r2SCAN run on Ba3Pd4Ge4 [Immm, #71] finished: plasma frequency = 3.34 eV, rms Fermi velocity = 4.52 ×10⁵ m/s, resistivity times mean free path = 21.0 ×10⁻¹⁶ Ω m², lowest plasma frequency = 2.50 eV, highest plasma frequency = 4.03 eV, resistivity times mean free path along best axis = 14.8 ×10⁻¹⁶ Ω m²
r²SCAN+rVV10 run on InZrS2 [R-3m, #166] finished: reflectance (450 nm) = 45 %, reflectance (550 nm) = 30 %, reflectance (633 nm) = 44 %, reflectance (650 nm) = 48 %
r2SCAN run on SrYIn2 [P4/mmm, #123] finished: shear modulus = 21.8 GPa, Young's modulus = 55.8 GPa, Poisson ratio = 0.28, density = 5.67 g/cm³, hydrostatic bulk modulus = 42.6 GPa, universal anisotropy index = 2.9
HSE06 run on CoPt5Sb [P4/mmm, #123] finished: calculated band gap = 0.00 eV
r2SCAN run on CsAc2(IO6)(O2) [P2/m, #10] finished: distance to the next valence band = 0.62 eV
r2SCAN run on ScCoAl4 [Cmcm] finished: permittivity at 633 nm (ε1) = 1.5, permittivity at 633 nm (ε2) = 25
r2SCAN run on τ-Sc2Ni21B6 finished: log moment slope with log volume = 5.89, hydrostatic bulk modulus = 230 GPa
r2SCAN run on LiSr2(CN2)Br3 [Fd-3m, #227] finished: elastic constant (C11) = 70.7 GPa, elastic constant (C12) = 25.7 GPa, elastic constant (C44) = 12.4 GPa